Relaxed structures from a DFT study of F on O's site in Al2O3 (R-3c)

They can include metastable forms, forms that only their symmetry keeps from distorting, and reference structures, such as a clean host or a free molecule. Many lattices were held, and may come from another functional. Learned potentials proposed many of the starting structures, and made any amorphous part.

A supercell with the defect (32 Al, 1 F and 47 O atoms, charge -1), relaxed in r2SCAN:
80
Lattice="4.7596 8.2438 0 9.5191 0 0 4.7596 -2.7479 -8.6642" pbc="T T T"
Al 9.454 -0.026 -8.453
Al 14.248 0.001 -8.409
Al 11.904 4.12 -8.432
Al 16.682 4.172 -8.411
O 5.679 -1.386 -7.59
O 10.447 -1.352 -7.602
O 7.845 -0.116 -7.579
O 15.015 1.5 -7.582
O 12.821 2.745 -7.591
O 8.053 2.761 -7.571
O 10.259 4.005 -7.574
O 15.008 4.02 -7.586
O 12.622 5.6 -7.571
O 10.19 1.491 -7.528
O 17.404 5.569 -7.526
O 12.756 -0.116 -7.399
Al 7.137 1.379 -6.742
Al 11.897 1.357 -6.742
Al 9.516 5.487 -6.739
Al 14.288 5.509 -6.745
Al 7.138 -1.379 -6.265
Al 11.939 -1.379 -6.331
Al 14.271 2.746 -6.265
Al 9.52 2.738 -6.249
O 4.053 -1.518 -5.393
O 8.79 -1.481 -5.423
O 6.41 0.106 -5.434
O 11.169 0.109 -5.411
O 8.582 1.375 -5.395
O 13.358 1.403 -5.391
O 6.409 2.64 -5.414
O 11.178 2.637 -5.409
O 8.806 4.215 -5.392
O 13.562 4.237 -5.414
O 10.994 5.489 -5.42
O 15.735 5.506 -5.424
Al 4.751 -0.011 -4.6
Al 9.527 0.001 -4.576
Al 7.138 4.132 -4.596
Al 11.917 4.119 -4.568
Al 7.13 1.378 -4.092
Al 11.908 1.385 -4.094
Al 9.538 5.497 -4.103
Al 14.289 5.498 -4.093
O 3.286 -0.008 -3.267
O 5.459 1.207 -3.317
O 10.478 4.122 -3.275
O 7.87 5.431 -3.274
O 14.986 7.003 -3.264
O 8.046 0.008 -3.24
O 10.241 1.277 -3.244
O 7.873 2.888 -3.244
O 12.655 2.864 -3.234
O 5.71 4.135 -3.234
O 12.647 5.388 -3.249
O 10.249 6.962 -3.248
Al 4.826 2.679 -2.362
Al 9.542 2.779 -2.405
Al 7.104 6.921 -2.413
Al 11.892 6.854 -2.397
Al 7.226 4.256 -1.987
Al 4.735 -0.005 -1.94
Al 9.478 0.031 -1.917
Al 11.924 4.105 -1.924
O 8.941 4.098 -1.18
O 6.389 -0.161 -1.095
O 1.603 -0.097 -1.084
O 3.893 1.413 -1.102
O 8.721 1.538 -1.09
O 10.972 2.74 -1.082
O 4.044 4.014 -1.06
O 11.214 5.605 -1.081
O 6.392 5.693 -1.124
O 8.588 6.877 -1.084
O 13.36 6.886 -1.077
Al 6.887 1.548 -0.569
F 6.896 3.455 -0.481
Al 9.564 5.519 -0.25
Al 2.322 1.358 -0.237
Al 4.763 5.507 -0.225

A supercell with the defect (32 Al, 1 F and 47 O atoms, charge -1), relaxed in HSE06:
80
Lattice="4.7596 8.2438 0 9.5191 0 0 4.7596 -2.7479 -8.6642" pbc="T T T"
Al 9.452 -0.026 -8.447
Al 14.246 0.002 -8.408
Al 11.904 4.12 -8.431
Al 16.683 4.172 -8.409
O 5.679 -1.386 -7.59
O 10.446 -1.353 -7.603
O 7.844 -0.116 -7.578
O 15.015 1.5 -7.581
O 12.822 2.745 -7.59
O 8.053 2.761 -7.57
O 10.259 4.005 -7.574
O 15.008 4.019 -7.586
O 12.622 5.6 -7.57
O 10.188 1.492 -7.525
O 17.405 5.569 -7.526
O 12.754 -0.114 -7.401
Al 7.136 1.38 -6.742
Al 11.897 1.356 -6.744
Al 9.516 5.487 -6.74
Al 14.288 5.509 -6.746
Al 7.138 -1.379 -6.263
Al 11.939 -1.38 -6.334
Al 14.271 2.746 -6.263
Al 9.52 2.738 -6.247
O 4.054 -1.517 -5.393
O 8.79 -1.482 -5.423
O 6.41 0.105 -5.434
O 11.169 0.109 -5.411
O 8.582 1.375 -5.394
O 13.358 1.402 -5.391
O 6.409 2.639 -5.413
O 11.179 2.637 -5.408
O 8.807 4.215 -5.391
O 13.563 4.237 -5.414
O 10.994 5.489 -5.42
O 15.735 5.506 -5.424
Al 4.751 -0.011 -4.602
Al 9.528 0.001 -4.578
Al 7.138 4.132 -4.597
Al 11.917 4.119 -4.569
Al 7.131 1.378 -4.09
Al 11.908 1.385 -4.094
Al 9.538 5.497 -4.103
Al 14.29 5.497 -4.093
O 3.286 -0.007 -3.266
O 5.46 1.205 -3.318
O 10.478 4.122 -3.275
O 7.871 5.432 -3.274
O 14.986 7.003 -3.264
O 8.046 0.007 -3.239
O 10.241 1.276 -3.244
O 7.873 2.889 -3.243
O 12.657 2.863 -3.233
O 5.712 4.135 -3.234
O 12.648 5.386 -3.249
O 10.249 6.962 -3.248
Al 4.829 2.678 -2.364
Al 9.543 2.778 -2.406
Al 7.104 6.923 -2.415
Al 11.892 6.852 -2.398
Al 7.229 4.26 -1.987
Al 4.734 -0.005 -1.939
Al 9.477 0.031 -1.916
Al 11.926 4.103 -1.922
O 8.94 4.096 -1.177
O 6.388 -0.165 -1.096
O 1.603 -0.096 -1.085
O 3.895 1.414 -1.098
O 8.721 1.538 -1.091
O 10.972 2.74 -1.081
O 4.048 4.012 -1.058
O 11.216 5.603 -1.081
O 6.392 5.697 -1.124
O 8.588 6.877 -1.083
O 13.36 6.885 -1.076
Al 6.885 1.545 -0.582
F 6.887 3.46 -0.485
Al 9.565 5.519 -0.251
Al 2.322 1.358 -0.238
Al 4.763 5.507 -0.226

A supercell with the defect (32 Al, 1 F and 47 O atoms, charge -1), relaxed in PBEsol:
80
Lattice="4.7596 8.2438 0 9.5191 0 0 4.7596 -2.7479 -8.6642" pbc="T T T"
Al 9.465 -0.012 -8.443
Al 14.255 0.003 -8.411
Al 11.902 4.123 -8.434
Al 16.675 4.167 -8.413
O 5.683 -1.384 -7.589
O 10.448 -1.347 -7.601
O 7.846 -0.114 -7.58
O 15.014 1.503 -7.584
O 12.821 2.748 -7.593
O 8.049 2.767 -7.57
O 10.256 4.009 -7.575
O 15.005 4.019 -7.588
O 12.623 5.604 -7.575
O 10.172 1.5 -7.508
O 17.396 5.587 -7.549
O 12.762 -0.126 -7.4
Al 11.895 1.357 -6.754
Al 7.136 1.382 -6.742
Al 9.512 5.493 -6.746
Al 14.287 5.511 -6.75
Al 7.137 -1.378 -6.263
Al 11.935 -1.377 -6.321
Al 14.27 2.749 -6.265
Al 9.517 2.743 -6.24
O 4.049 -1.521 -5.393
O 8.79 -1.48 -5.424
O 6.41 0.108 -5.434
O 11.17 0.11 -5.413
O 8.578 1.379 -5.392
O 13.355 1.403 -5.395
O 6.407 2.64 -5.414
O 11.179 2.639 -5.408
O 8.803 4.222 -5.398
O 13.562 4.242 -5.419
O 10.991 5.49 -5.421
O 15.734 5.509 -5.428
Al 4.749 -0.012 -4.606
Al 9.526 0.005 -4.579
Al 7.136 4.134 -4.596
Al 11.917 4.121 -4.572
Al 7.129 1.379 -4.085
Al 11.91 1.387 -4.094
Al 9.535 5.494 -4.099
Al 14.287 5.502 -4.096
O 3.289 -0.007 -3.268
O 5.458 1.205 -3.318
O 7.876 2.888 -3.25
O 10.477 4.121 -3.273
O 7.867 5.422 -3.271
O 10.248 6.964 -3.25
O 14.987 7.005 -3.265
O 8.049 0.006 -3.241
O 10.243 1.275 -3.247
O 12.66 2.866 -3.234
O 5.706 4.137 -3.246
O 12.646 5.386 -3.25
Al 4.836 2.684 -2.369
Al 9.541 2.775 -2.41
Al 7.11 6.912 -2.418
Al 11.893 6.854 -2.402
Al 7.203 4.227 -1.976
Al 4.74 -0.004 -1.941
Al 9.486 0.027 -1.918
Al 11.928 4.104 -1.923
O 8.924 4.082 -1.171
O 6.389 -0.168 -1.095
O 1.613 -0.097 -1.085
O 3.917 1.426 -1.099
O 8.738 1.534 -1.091
O 10.976 2.742 -1.082
O 4.053 4.014 -1.059
O 11.213 5.601 -1.082
O 6.387 5.693 -1.126
O 8.587 6.876 -1.087
O 13.359 6.885 -1.079
Al 6.921 1.526 -0.537
F 6.854 3.475 -0.425
Al 9.557 5.516 -0.255
Al 2.333 1.362 -0.239
Al 4.761 5.512 -0.224

A supercell with the defect (32 Al, 1 F and 47 O atoms, charge -1), relaxed in RPBE:
80
Lattice="4.7596 8.2438 0 9.5191 0 0 4.7596 -2.7479 -8.6642" pbc="T T T"
Al 9.463 -0.012 -8.443
Al 14.25 0.001 -8.41
Al 11.903 4.122 -8.432
Al 16.679 4.171 -8.411
O 5.679 -1.386 -7.59
O 10.448 -1.346 -7.612
O 7.848 -0.111 -7.58
O 15.016 1.499 -7.585
O 12.817 2.747 -7.591
O 8.046 2.766 -7.57
O 10.26 4.01 -7.574
O 15.008 4.024 -7.589
O 12.627 5.6 -7.575
O 10.174 1.494 -7.505
O 17.404 5.578 -7.542
O 12.771 -0.116 -7.39
Al 14.29 5.513 -6.752
Al 7.136 1.382 -6.743
Al 11.896 1.357 -6.747
Al 9.514 5.49 -6.744
Al 7.138 -1.379 -6.263
Al 11.939 -1.377 -6.332
Al 14.271 2.749 -6.265
Al 9.518 2.741 -6.239
O 4.048 -1.52 -5.391
O 8.79 -1.476 -5.427
O 6.407 0.103 -5.435
O 11.169 0.105 -5.412
O 8.581 1.377 -5.39
O 13.361 1.407 -5.389
O 6.405 2.643 -5.414
O 11.178 2.641 -5.406
O 8.803 4.215 -5.393
O 13.561 4.239 -5.418
O 10.997 5.488 -5.421
O 15.738 5.51 -5.43
Al 4.749 -0.013 -4.607
Al 9.528 0.003 -4.579
Al 7.136 4.134 -4.599
Al 11.919 4.12 -4.57
Al 7.13 1.377 -4.087
Al 11.911 1.387 -4.091
Al 9.536 5.493 -4.099
Al 14.288 5.5 -4.097
O 3.284 -0.009 -3.267
O 5.461 1.206 -3.319
O 10.475 4.12 -3.273
O 7.868 5.426 -3.273
O 14.987 7 -3.265
O 8.044 0.005 -3.241
O 10.244 1.278 -3.245
O 7.874 2.882 -3.246
O 12.665 2.861 -3.231
O 5.703 4.134 -3.242
O 12.65 5.389 -3.25
O 10.25 6.958 -3.25
Al 4.844 2.678 -2.363
Al 9.541 2.776 -2.408
Al 7.106 6.913 -2.417
Al 11.893 6.851 -2.402
Al 7.205 4.232 -1.981
Al 4.736 -0.007 -1.944
Al 9.481 0.029 -1.916
Al 11.932 4.101 -1.922
O 8.923 4.088 -1.174
O 6.385 -0.166 -1.097
O 1.608 -0.094 -1.085
O 3.914 1.42 -1.098
O 8.724 1.531 -1.09
O 10.978 2.741 -1.081
O 4.056 4.016 -1.059
O 11.214 5.597 -1.082
O 6.384 5.69 -1.126
O 8.59 6.874 -1.087
O 13.363 6.885 -1.078
Al 6.892 1.539 -0.587
F 6.855 3.467 -0.431
Al 9.56 5.516 -0.254
Al 2.332 1.361 -0.238
Al 4.761 5.513 -0.222
